[PET-MAD-S 1.6+D3(BJ) (machine-learned potential)] trirutile MgTa2O6, Nb_Ta, site fraction 1/8: substitution energy = 0.86 eV
[r²SCAN] tetragonal Nb3B2 (P4/mbm), W_Nb (6-fold site), site fraction 1/18: substitution energy = 0.55 eV
[PBE] Zn2SeTe (P2), I substituting for Te (site 1 of 2), 1 in 6 (remark: doubtful: it includes the strain energy of another functional's geometry): substitution energy = 0.66 eV
[PET-OMAD-S (machine-learned potential)] rhombohedral Zr4C3N (R-3m), B_C (site 2 of 2), site fraction 1/12: substitution energy = 1.28 eV
[SevenNet-0 (machine-learned potential)] β-Sn3N4 (P63/m), S substituting for N (site 2 of 2), 1 in 16: substitution energy = -0.40 eV
[PBE] CaGeSi (Cm), Ga substituting for Si, 1 in 12: substitution energy = -0.10 eV
[PBEsol] CSiO4 (I41md), As substituting for O (1-fold site), 1 in 16: substitution energy = 7.33 eV
[PET-OMAD-S+D3(BJ) (machine-learned potential)] Ta3S2 (Aem2), Nb substituting for Ta (site 4 of 4), 1 in 24: substitution energy = 0.03 eV
[MACE-MPA-0 (machine-learned potential)] BAlN2 (P-4m2), Ge substituting for Al, under -1% of biaxial strain in the (001) plane (on the ordered crystal's own axes), 1 in 8: substitution energy = 3.00 eV
[MACE-MPA-0 (machine-learned potential)] BaSeS (Cc), Br substituting for S, 1 in 8: substitution energy = -0.93 eV
[PBE] orthorhombic MgZnSSe (Pmm2), Br_Se, site fraction 1/8: substitution energy = 1.24 eV
[PBE+D3] cubic Na3AsSe3 (P213), Si_As, site fraction 1/4 (remark: doubtful: it includes the strain energy of another functional's geometry): substitution energy = 0.13 eV
[SevenNet-0 (machine-learned potential)] orthorhombic LiC (Immm), Mg_Li, 1-in-32 doping, with -1% equibiaxial strain parallel to (001): substitution energy = -0.50 eV
[PBE] cubic TiNbCo4 (F-43m), Ta_Nb, site fraction 1/4: substitution energy = -0.17 eV
[WC] SiGe (Cm), Sb substituting for Ge (next to 1 Ge and 3 Si), under -1% of biaxial strain in the (10-10) plane ({211} on the underlying cubic axes), 1 in 27 (remark: doubtful: it includes the strain energy of another functional's geometry): substitution energy = 0.89 eV
[PBE] Cs2NaInF6 double perovskite, Ca_Na, site fraction 1/4: substitution energy = -0.85 eV
[LAK] hexagonal Ti7Nb3Si6 (P-62m), Hf_Ti (15-fold site), site fraction 1/14 (remark: doubtful: it includes the strain energy of another functional's geometry): substitution energy = -0.14 eV
[r²SCAN] orthorhombic Li2GeO3 (Cmc21), Al_Ge, site fraction 1/6 (remark: doubtful): substitution energy = -0.94 eV
[PBEsol] trigonal InGa5PAs5 (P3m1), S_As (site 4 of 5), site fraction 1/15 (remark: doubtful): substitution energy = 0.17 eV
[r²SCAN] face-centered cubic Pd, Ag_Pd, site fraction 1/27 (remark: doubtful: it includes the strain energy of another functional's geometry): substitution energy = -0.09 eV
[PBEsol] Li5GaN2Te (P4/mmm), Cl substituting for Te, 1 in 4: substitution energy = -1.37 eV
[PBEsol] trigonal PtSSe (P3m1), Cl_Se (site 3 of 4), site fraction 1/12 (remark: doubtful: it includes the strain energy of another functional's geometry): substitution energy = 0.22 eV
[LDA] trigonal Hf2SSe2Te (P3m1), Sb_Te, site fraction 1/4 (remark: doubtful: it includes the strain energy of another functional's geometry): substitution energy = 1.21 eV
[PBE] tetragonal Ba2AlTaO6 (P4/mmm), Zn_Al, site fraction 1/4 (remark: doubtful): substitution energy = 4.53 eV
[r2SCAN+rVV10] L10 NiCu (P4/mmm), Zn_Cu, site fraction 1/16: substitution energy = -0.67 eV
[PBEsol] Li11Mg (P-6m2), Cu substituting for Li (site 4 of 6), 1 in 44: substitution energy = 0.44 eV
[MACE-MPA-0 (machine-learned potential)] anti-Ruddlesden-Popper Ca4P2O, N_O, site fraction 1/5: substitution energy = 4.09 eV
[rev-vdW-DF2] hexagonal TaMoS4 (P-6m2), Br_S (next to 3 Ta), site fraction 1/16 (remark: doubtful: it includes the strain energy of another functional's geometry): substitution energy = -0.03 eV
[PBE+D3(BJ)] trigonal In3GaTe2Se2 (P3m1), Cl_Se (next to 3 Ga), site fraction 1/8: substitution energy = 0.14 eV
[PET-OMAD-S (machine-learned potential)] tetragonal SrAg2Si2 (I4/mmm), Ge_Si, site fraction 1/10: substitution energy = -0.07 eV
[PBE] rhombohedral Ru4GeSi3 (R3), Al_Ge, site fraction 1/4 (remark: doubtful: it includes the strain energy of another functional's geometry): substitution energy = -0.76 eV
[PBE] BaPbTi2O6 (I4mm), In substituting for Ti, 1 in 6 (remark: doubtful: it includes the strain energy of another functional's geometry): substitution energy = 6.49 eV